First-principles data

Q: What does r²SCAN give for YPaS3 (Pnma)?
A: The formation energy per atom is -2.1 eV atom⁻¹.